First-principles data

L12 Ni3Fe (Pm-3m)
functional: PBEsol
formation energy: -0.08 eV/atom